Simulation summary

compound; method; result
MoSe2(0001) [P63/mmc] with a NaMgAs(001) [P4/nmm] overlayer; r²SCAN+rVV10 with HSE06 band edges; "valence band offset E_v(NaMgAs) − E_v(MoSe2) 0.954 eV; conduction band offset E_c(NaMgAs) − E_c(MoSe2) 1.31 eV"
AlGaAs2(112) [P-4m2] [zincblende (110)] with a ScVO4(101) [I41/amd] overlayer; r²SCAN+rVV10 with HSE06 band edges; "valence band offset E_v(ScVO4) − E_v(AlGaAs2) -3.21 eV; conduction band offset E_c(ScVO4) − E_c(AlGaAs2) -0.819 eV"
R-3m TlBiS2(01-12) on Fd-3m Si(110), fit 2; r²SCAN+rVV10 with HSE06 band edges; "valence band offset E_v(TlBiS2) − E_v(Si) -0.0861 eV; conduction band offset E_c(TlBiS2) − E_c(Si) -0.805 eV"
ZrOS(110) [P213] with a PbZrO3(100) [Pbam] overlayer, lattice match 2; r²SCAN+rVV10 with HSE06 band edges; "valence band offset E_v(PbZrO3) − E_v(ZrOS) 0.612 eV; conduction band offset E_c(PbZrO3) − E_c(ZrOS) 0.663 eV"
KH(110) [Fm-3m] with a KMgH3(110) [Pm-3m] overlayer, lattice match 2; r²SCAN+rVV10 with HSE06 band edges; "valence band offset E_v(KMgH3) − E_v(KH) -0.714 eV; conduction band offset E_c(KMgH3) − E_c(KH) -1.60 eV"
Rb2PaF7(11-1) [C2/c] with a ZnGa2Se4(001) [I-4] overlayer; r²SCAN+rVV10 with HSE06 band edges; "valence band offset E_v(ZnGa2Se4) − E_v(Rb2PaF7) 4.85 eV; conduction band offset E_c(ZnGa2Se4) − E_c(Rb2PaF7) 1.36 eV"
CaF2(110) [Fm-3m] with a CaNb2O6(100) [Pbcn] overlayer; r²SCAN+rVV10 with HSE06 band edges; "valence band offset E_v(CaNb2O6) − E_v(CaF2) 1.97 eV; conduction band offset E_c(CaNb2O6) − E_c(CaF2) -2.23 eV"
P4/nmm BiOBr(001) on C2/c Ta2O5(110); r²SCAN+rVV10 with HSE06 band edges; "valence band offset E_v(BiOBr) − E_v(Ta2O5) -0.998 eV; conduction band offset E_c(BiOBr) − E_c(Ta2O5) -2.89 eV"
P-4m2 AlGaAs2(112) [zincblende (110)] on R3c BiFeO3(11-20); r²SCAN+rVV10 with HSE06 band edges; "valence band offset E_v(AlGaAs2) − E_v(BiFeO3) 2.08 eV; conduction band offset E_c(AlGaAs2) − E_c(BiFeO3) 0.449 eV"
Ge(110) [Fd-3m] with a KO(110) [Cmce] overlayer; r²SCAN+rVV10 with HSE06 band edges; "valence band offset E_v(KO) − E_v(Ge) -2.38 eV; conduction band offset E_c(KO) − E_c(Ge) 1.18 eV"
Cmcm InVO4(010) on R-3m NaLuS2(0001); r²SCAN+rVV10 with HSE06 band edges; "valence band offset E_v(InVO4) − E_v(NaLuS2) -3.90 eV; conduction band offset E_c(InVO4) − E_c(NaLuS2) -2.50 eV"
InP(100) [F-43m] with a PbS(100) [Fm-3m] overlayer; r²SCAN+rVV10 with HSE06 band edges; "valence band offset E_v(PbS) − E_v(InP) 0.232 eV; conduction band offset E_c(PbS) − E_c(InP) -0.707 eV"
P41212 SiO2(100) on F-43m GaSb(110); r²SCAN+rVV10 with HSE06 band edges; "valence band offset E_v(SiO2) − E_v(GaSb) -4.03 eV; conduction band offset E_c(SiO2) − E_c(GaSb) 2.91 eV"
Sr2PdO3(001) [Immm] with a ZrCl2(0001) [R3m] overlayer; r²SCAN+rVV10 with HSE06 band edges; "valence band offset E_v(ZrCl2) − E_v(Sr2PdO3) -0.280 eV; conduction band offset E_c(ZrCl2) − E_c(Sr2PdO3) -0.942 eV"
TaBO4(100) [I41/amd] with an AlInP2(100) [P-4m2] [zincblende (110)] overlayer; r²SCAN+rVV10 with HSE06 band edges; "valence band offset E_v(AlInP2) − E_v(TaBO4) 3.25 eV; conduction band offset E_c(AlInP2) − E_c(TaBO4) 0.139 eV"
BiVO4(010) [C2/c] with a LiCl(100) [Fm-3m] overlayer; r²SCAN+rVV10 with HSE06 band edges; "valence band offset E_v(LiCl) − E_v(BiVO4) -0.0605 eV; conduction band offset E_c(LiCl) − E_c(BiVO4) 4.69 eV"
Pa-3 RuTe2(111) on P63/mmc SrAgP(0001); r²SCAN+rVV10 with HSE06 band edges; "valence band offset E_v(RuTe2) − E_v(SrAgP) -0.880 eV; conduction band offset E_c(RuTe2) − E_c(SrAgP) -1.12 eV"
ZrO2(100) [P42/nmc] with a Ge2ON2(110) [Cmc21] overlayer; r²SCAN+rVV10 with HSE06 band edges; "valence band offset E_v(Ge2ON2) − E_v(ZrO2) 0.556 eV; conduction band offset E_c(Ge2ON2) − E_c(ZrO2) -0.678 eV"
Si(111) [Fd-3m] with a K3P(10-10) [P63/mmc] overlayer; r²SCAN+rVV10 with HSE06 band edges; "valence band offset E_v(K3P) − E_v(Si) -0.00723 eV; conduction band offset E_c(K3P) − E_c(Si) -0.250 eV"
MnPS3(001) [C2/m] with a SrMg2As2(0001) [P-3m1] overlayer; r²SCAN+rVV10 with HSE06 band edges; "valence band offset E_v(SrMg2As2) − E_v(MnPS3) 2.22 eV; conduction band offset E_c(SrMg2As2) − E_c(MnPS3) 1.09 eV"
LaOS(110) [Cmce] with a La2O2S(0001) [P-3m1] overlayer; r²SCAN+rVV10 with HSE06 band edges; "valence band offset E_v(La2O2S) − E_v(LaOS) -1.30 eV; conduction band offset E_c(La2O2S) − E_c(LaOS) 0.274 eV"
Ga2O3(100) [C2/m] with a RbAu(110) [Pm-3m] overlayer; r²SCAN+rVV10 with HSE06 band edges; "valence band offset E_v(RbAu) − E_v(Ga2O3) 3.78 eV; conduction band offset E_c(RbAu) − E_c(Ga2O3) -0.212 eV"
Ge(110) [Fd-3m] with a Mg2NF(001) [I41/amd] overlayer, lattice match 3; r²SCAN+rVV10 with HSE06 band edges; "valence band offset E_v(Mg2NF) − E_v(Ge) -2.04 eV; conduction band offset E_c(Mg2NF) − E_c(Ge) 0.963 eV"
Ga2Te5(101) [I4/m] with a GaN(110) [F-43m] overlayer; r²SCAN+rVV10 with HSE06 band edges; "valence band offset E_v(GaN) − E_v(Ga2Te5) -1.05 eV; conduction band offset E_c(GaN) − E_c(Ga2Te5) 0.459 eV"
R-3m TlSbTe2(10-14) on Fd-3m Ge(100); r²SCAN+rVV10 with HSE06 band edges; "valence band offset E_v(TlSbTe2) − E_v(Ge) -0.118 eV; conduction band offset E_c(TlSbTe2) − E_c(Ge) -0.678 eV"
YOF(0001) [R-3m] with a Ca3SiO(110) [Pnma] overlayer; r²SCAN+rVV10 with HSE06 band edges; "valence band offset E_v(Ca3SiO) − E_v(YOF) 5.65 eV; conduction band offset E_c(Ca3SiO) − E_c(YOF) -0.455 eV"
Ge(110) [Fd-3m] with a KBr(110) [Fm-3m] overlayer, lattice match 2; r²SCAN+rVV10 with HSE06 band edges; "valence band offset E_v(KBr) − E_v(Ge) -3.69 eV; conduction band offset E_c(KBr) − E_c(Ge) 1.15 eV"
HfSe3(101) [P21/m] with an InS(100) [Pnnm] overlayer, lattice match 2; r²SCAN+rVV10 with HSE06 band edges; "valence band offset E_v(InS) − E_v(HfSe3) -1.15 eV; conduction band offset E_c(InS) − E_c(HfSe3) -0.0871 eV"
Ba3P4(100) [Fdd2] with a GaN(110) [F-43m] overlayer; r²SCAN+rVV10 with HSE06 band edges; "valence band offset E_v(GaN) − E_v(Ba3P4) -1.62 eV; conduction band offset E_c(GaN) − E_c(Ba3P4) 0.318 eV"
TiO2(100) [P42/mnm] with a PbZrO3(011) [Pbam] overlayer; r²SCAN+rVV10 with HSE06 band edges; "valence band offset E_v(PbZrO3) − E_v(TiO2) 0.827 eV; conduction band offset E_c(PbZrO3) − E_c(TiO2) 0.986 eV"
SrO2(001) [I4/mmm] with a CdS(11-20) [P63mc] overlayer; r²SCAN+rVV10 with HSE06 band edges; "valence band offset E_v(CdS) − E_v(SrO2) -0.00451 eV; conduction band offset E_c(CdS) − E_c(SrO2) -2.52 eV"
BaTiO3(100) [P4mm] with a SrSe(100) [Fm-3m] overlayer; r²SCAN+rVV10 with HSE06 band edges; "valence band offset E_v(SrSe) − E_v(BaTiO3) 2.01 eV; conduction band offset E_c(SrSe) − E_c(BaTiO3) 1.66 eV"